{"compound": "Zn₂CuNi", "space_group": "P4/mmm, tetragonal", "method": "r2SCAN meta-GGA", "nearest neighbours (Ni–Zn) [Å]": 2.49, "nearest neighbours (Cu–Zn) [Å]": 2.58}
{"compound": "Sc₂S₃", "space_group": "R-3c, rhombohedral", "experimental value": "Sc2S3 (Fddd): band gap = 2.78 eV", "method": "HSE06 hybrid DFT", "calculated band gap [eV]": 2.6}
{"compound": "Mg2CoI6", "space_group": "P-31m", "method": "r²SCAN+U+rVV10 shifted to the HSE06 gap", "refractive index at long wavelengths": 2.11, "electronic permittivity": 4.45, "refractive index at 589 nm": 2.19, "birefringence at long wavelengths": 0.043, "birefringence at 589 nm": 0.048, "Abbe number": 17}
{"compound": "NaBaScB₂O₆", "space_group": "R-3, rhombohedral", "method": "r2SCAN meta-GGA", "field gradient Vzz (Na) [×10²¹ V/m²]": 2.18, "field gradient's asymmetry (Na)": 0.00, "quadrupole coupling size (Na) [MHz]": 5.48, "highest NQR line (Na) [MHz]": 2.74, "field gradient Vzz (Ba) [×10²¹ V/m²]": 9.91, "field gradient's asymmetry (Ba)": 0.00}